Simulation summary

| formula | symmetry | case | functional | a-axis phonon thermal conductivity κph [W/mK] | lattice contribution to the b-axis thermal conductivity [W/mK] | lattice thermal conductivity along [001] [W/mK] |
|---|---|---|---|---|---|---|
| BiRhO₃ | R3c | temperature: 300 K | r2SCAN meta-GGA | 9.7 | 9.7 | 10 |